Calculated properties

Calculations on NaCeS2 (#166) with r²SCAN yield a logarithmic derivative of the magnetic moment with respect to volume of 0.06 and a bulk modulus of 40.5 GPa.